DFT results

Task: estimate the PBEsol result for the step edge parallel to [1$\bar{2}$10] (vicinal tilt toward (10$\bar{1}$0)) between (10$\bar{1}$1) terraces of hexagonal Co (P6$_3$/mmc) (vicinal surface: (20$\bar{2}$1), unreconstructed, step height: one layer, terrace width: 8.0 Å, terrace termination: short d$_{12}$, edge termination: 2nd lowest PBEsol energy, min. CN: 6 (Co), reported site: Co with CN 8, r$_{cut}$ = 2.92 Å).
Answer: outward displacement from the bulk position normal to the vicinal surface -0.04 angstrom, mean signed deviation of bond lengths from their bulk values -0.8 %, occupied d-band center relative to the Fermi level -2.01 eV and site-resolved magnetic moment 1.78 μB